Computed values

Within r2SCAN, orthorhombic VFe2Ni9 (Immm, No. 71) (remark: doubtful) is found to have a total magnetic moment per atom of 0.8 Bohr magnetons per atom.
Within PBEsol, hexagonal FeNiP (P-62m, No. 189) (+5.4% shear strain between [11-20] and [0001]) is found to have a total magnetic moment per atom of 0.4 Bohr magnetons per atom.
trigonal ordered VTe1.75Se0.25 (P3m1, No. 156) was studied in HSE06+D3(BJ), where its total magnetic moment per atom equals 0.5 Bohr magnetons per atom.
Within r2SCAN, orthorhombic ZrTi2Co6Ge3 (Immm, No. 71) is found to have a total magnetic moment per atom of 0.5 Bohr magnetons per atom.
V6Mo3ZnSn2 (Immm) was studied in r2SCAN (remark: doubtful), where its total magnetic moment per atom equals 0.7 Bohr magnetons per atom.
1T-VTe2 (P-3m1, No. 164) was studied in HSE06+D3(BJ), where its total magnetic moment per atom equals 0.5 Bohr magnetons per atom.
Within PBEsol, orthorhombic FeNi3B2 (Fmm2, No. 42) (remark: not the ground state) is found to have a total magnetic moment per atom of 0.3 Bohr magnetons per atom.
Within LDA, trigonal CaMn2P2 (P-3m1, No. 164) (+0.75% uniaxial strain along [0001]) is found to have a total magnetic moment per atom of 0.8 Bohr magnetons per atom.
Within r²SCAN+rVV10, Ca2Co3Au (R-3m) (+2% biaxial strain in the (10-10) plane, other dimensions held) is found to have a total magnetic moment per atom of 0.7 Bohr magnetons per atom.
monoclinic RbCrTeS (Cm, No. 8) was studied in SCAN, where its total magnetic moment per atom equals 0.8 Bohr magnetons per atom.
tetragonal FeCoSi2 (P4/mmm, No. 123) was studied in LDA, where its total magnetic moment per atom equals 0.2 Bohr magnetons per atom.
rhombohedral RbCrS2 (R3m, No. 160) (+2% biaxial strain in the (10-10) plane) was studied in HSE06, where its total magnetic moment per atom equals 0.8 Bohr magnetons per atom.
Within HSE06, Fr2CuCl5 (P4/mmm) is found to have a total magnetic moment per atom of 0.1 Bohr magnetons per atom.
Within r2SCAN, CoIr3Ni (Cm) is found to have a total magnetic moment per atom of 0.6 Bohr magnetons per atom.
MoCu3 (Pm-3m) was studied in AM05 (remark: not the ground state), where its total magnetic moment per atom equals 0.3 Bohr magnetons per atom.
trigonal Pd2Fe7 (P-31m, No. 162) was studied in r2SCAN, where its total magnetic moment per atom equals 2.4 Bohr magnetons per atom.
tetragonal CoPt8 (I4/mmm, No. 139) was studied in PBEsol+SOC, where its total magnetic moment per atom equals 0.4 Bohr magnetons per atom.
monoclinic Mn2SnSe4 (P2/m, No. 10) was studied in PBEsol (remark: doubtful: it relaxed to a cell whose proportions differ from the given one's by over 8%), where its total magnetic moment per atom equals 0.0 Bohr magnetons per atom.
Within r²SCAN+SOC, cubic LiBa2TiO6 (Fm-3m, No. 225) is found to have a total magnetic moment per atom of 0.3 Bohr magnetons per atom.
triclinic MnCr2S4 (P-1, No. 2) was studied in vdW-DF2, where its total magnetic moment per atom equals 0.0 Bohr magnetons per atom. Measurements on MnCr2S4 (spinel, Fd-3m) find a saturation moment per atom of 0.181 μB (4.2 K, at 10 kOe).
cubic ordered Zr0.5Ti0.5Zn2 (F-43m, No. 216) (+0.75% biaxial strain in the (001) plane) was studied in r2SCAN, where its total magnetic moment per atom equals 0.4 Bohr magnetons per atom.
monoclinic VH4O2Br2 (C2/m, No. 12) was studied in LDA (remark: not the ground state), where its total magnetic moment per atom equals 0.3 Bohr magnetons per atom.
PtNO2F6 (Cmmm) (at 3 GPa) was studied in LDA, where its total magnetic moment per atom equals 0.1 Bohr magnetons per atom.
VSnO4 (Cmmm) was studied in PBEsol+SOC, where its total magnetic moment per atom equals 0.2 Bohr magnetons per atom.